According to r2SCAN with spin-orbit coupling, ZrI3 (zirconium(III) iodide) (R32) has an Eg (r2SCAN+SOC) of 0.64 eV.

According to r2SCAN with spin-orbit coupling, half-Heusler titanium nickel stannide has an Eg (r2SCAN+SOC) of 0.54 eV.

At the r2SCAN with spin-orbit coupling level, CuInTe2 (copper indium ditelluride) (I-42d) shows an Eg (r2SCAN+SOC) of 0.41 eV. In experiments on it, the band gap is 0.96 eV (chalcopyrite, 300 K).

At the r2SCAN with spin-orbit coupling level, the bismuth gold sulfide BiAu3S3 (R3c) shows an Eg (r2SCAN+SOC) of 0.98 eV.

At the r2SCAN with spin-orbit coupling level, the cesium indium iodide CsInI2 (Amm2) shows an Eg (r2SCAN+SOC) of 2.54 eV.

At the r2SCAN with spin-orbit coupling level, the cesium lithium lanthanum antimonide Cs2LiLaSb2 (P-4m2) shows an Eg (r2SCAN+SOC) of 1.68 eV.

According to r2SCAN with spin-orbit coupling, AgInTe2 (silver indium ditelluride) (Pmc2_1) has an Eg (r2SCAN+SOC) of 0.24 eV. When AgInTe2 (chalcopyrite, I-42d) is measured, the band gap is 0.96 eV.

According to r2SCAN with spin-orbit coupling, the silver palladium bromide Ag2PdBr6 (C2/m) has an Eg (r2SCAN+SOC) of 0.24 eV.

At the r2SCAN with spin-orbit coupling level, Cl2CsISn (Cm) shows an Eg (r2SCAN+SOC) of 1.41 eV.